First-principles data

InMn2Rh3 (space group P4/mmm), +0.8% uniaxial strain along [001] by LAK => net magnetic moment μ 1.54 μB per atom
hexagonal CaZnOTe (space group #186) by TM => ΔHf -1.60 eV/atom
cubic VRu7 (space group #225), on the lattice of VNi7 by PBEsol+DMFT => largest paramagnetic-state d-shell local moment at long times 0.084 μ_B, largest instantaneous d-shell magnetic moment 1.765 μ_B, quasiparticle mass renormalization 1.144
orthorhombic BaCaMnO4 (space group #42) by DFT (r2SCAN) => net magnetic moment μ 0.00 μB per atom